crystal; symmetry; case; theory; remark; result
Al5 Ga1 N6; No. 38; -; DFT-r2SCAN; -; hole mass (harmonic mean over directions) 0.526 m_e
S2 Sn1 Zn1; -; two-dimensional crystal, on the lattice of SnZnSe2; DFT-r2SCAN; -; hole mass (harmonic mean over directions) 1.296 m_e
antimony tritelluride (Sb2Te3); -; two-dimensional crystal; PBE+D3(BJ); doubtful; hole mass (harmonic mean over directions) 0.452 m_e
O6 Sn2 Ti1 Zr1; No. 25; +3% uniaxial strain along [001]; DFT-PBE; doubtful; hole mass (harmonic mean over directions) 0.577 m_e
Cl6 Cs1 Hf1 Rb1; No. 216; -; DFT-PBE; doubtful; hole mass (harmonic mean over directions) 2.170 m_e
CdAgPO4; Cmcm; -0.5% biaxial strain in the (001) plane; DFT-PBEsol; -; "hole mass (harmonic mean over directions) 1.473 m_e; energy relative to the unstrained cell 0.408 meV/atom; mean in-plane stress, positive in tension -0.810 GPa"
Ge3 Hf1 O8; No. 12; -; mBJ; -; hole mass (harmonic mean over directions) 1.775 m_e
Hg1 Se1 Te2 Zn2; No. 119; -; revPBE+D3(BJ); doubtful: the gap is so narrow that the bands may be inverted; hole mass (harmonic mean over directions) 0.080 m_e